DFT results

DFT-r2SCAN gives spinel ZnGa2O4 (Fd-3m) a lattice constant a of 8.328 Å. Experiment gives ZnGa2O4 (Fd-3m) a = 8.323 Å (spinel). MS2 predicts that TaPt3 (P2_1/m, No. 11) has a formation energy of -0.74 eV per atom.